[PET-MAD-S 1.6 (machine-learned potential)] trigonal Ti6CO2 [P-31m, #162] (remark: without LO-TO splitting): maximum zone-center phonon frequency (no LO-TO splitting) = 584 cm-1
[PET-MAD-S 1.6 (machine-learned potential)] tetragonal La2CuAu3Pb4 [P-4m2, #115] (remark: without LO-TO splitting): maximum zone-center phonon frequency (no LO-TO splitting) = 149 cm-1
[MACE-MPA-0 (machine-learned potential)] trigonal PbCdZn2Se4 [P3m1, #156] (remark: without LO-TO splitting): maximum zone-center phonon frequency (no LO-TO splitting) = 197 cm-1
[DFT-PBEsol] orthorhombic nickel trialuminide [Pmmm, #47], -0.8% isotropic strain within the (001) plane (remark: without LO-TO splitting): maximum zone-center phonon frequency (no LO-TO splitting) = 371 cm-1
[SevenNet-0 (machine-learned potential)] hexagonal CoMo2Ru3 [P-6m2, #187] (remark: without LO-TO splitting): maximum zone-center phonon frequency (no LO-TO splitting) = 324 cm-1
[SOGGA] cubic La3RuPb [Pm-3m, #221] (remark: without LO-TO splitting): maximum zone-center phonon frequency (no LO-TO splitting) = 130 cm-1
[DFT-PBEsol] tetragonal La3Si2 [P4/mbm, #127], lattice parameters set to Pu3Si2 values (remark: without LO-TO splitting): maximum zone-center phonon frequency (no LO-TO splitting) = 447 cm-1
[DFT-PBEsol] orthorhombic SnBe3S3Se [Pmm2, #25] (remark: without LO-TO splitting): maximum zone-center phonon frequency (no LO-TO splitting) = 606 cm-1
[r2SCAN+D3(BJ)] rhombohedral C4Cl3CoO4Si [R3, #146] (remark: without LO-TO splitting): maximum zone-center phonon frequency (no LO-TO splitting) = 2164 cm-1
[PET-OMat-S (machine-learned potential)] Ti5Ru3 [P4/mmm] (remark: without LO-TO splitting): maximum zone-center phonon frequency (no LO-TO splitting) = 334 cm-1
[DFT-r2SCAN] Hg2TeS [P4/mmm] (remark: without LO-TO splitting): maximum zone-center phonon frequency (no LO-TO splitting) = 170 cm-1
[MACE-MPA-0 (machine-learned potential)] orthorhombic Co3CuPtNi3 [Fmmm, #69] (remark: without LO-TO splitting): maximum zone-center phonon frequency (no LO-TO splitting) = 253 cm-1
[PET-OMat-S (machine-learned potential)] Cr6FeNi5 [Immm] (remark: without LO-TO splitting): maximum zone-center phonon frequency (no LO-TO splitting) = 269 cm-1
[Stillinger-Weber (force field)] rhombohedral Cd7HgS7Se [R3m, #160] (remark: without LO-TO splitting): maximum zone-center phonon frequency (no LO-TO splitting) = 380 cm-1
[EAM (force field)] monoclinic Fe2Pt3Ni7 [C2/m, #12] (remark: without LO-TO splitting): maximum zone-center phonon frequency (no LO-TO splitting) = 284 cm-1
[DFT-PBEsol] Sc3InN4 [Pm-3m] (remark: without LO-TO splitting): maximum zone-center phonon frequency (no LO-TO splitting) = 532 cm-1